Task: estimate the DFT-PBEsol result for In6As4SbP [P3m1] (2 + 2 superlattice).
Answer: density 5.486 g/cm^3, average nearest-neighbour interatomic distance 2.630 Å, lattice parameter along the a axis 4.333 Å, lattice parameter c 42.49 Å, average distance from Sb to its 4 nearest neighbors 2.760 Å and average distance from P to its 4 nearest neighbors 2.599 Å